Within DFT (LDA), TaIrSi (F-43m) (remark: doubtful) is found to have a mean electronic relative permittivity of 18.11 and a long-wavelength refractive index (mean over directions) of 4.255.
alpha-Ti (P63/mmc) (+1% uniaxial strain along [11-20]) was studied in DFT-HSE06, where its density of states within about 0.2 eV of the Fermi level equals 0.570 states/eV per atom, its mean Fermi velocity equals 4.190 10⁵ m/s, its energy relative to the unstrained cell equals 0.801 meV/atom and its uniaxial stress, positive in tension equals 1.409 GPa.
Rb3I2Cl (Cmcm) was studied in DFT-HSE06, where its formation energy equals -1.79 eV/atom.
Within AM05, TiNbRu2 (C2/m) is found to have a density of states within about 0.4 eV of the Fermi level of 1.164 states/eV per atom.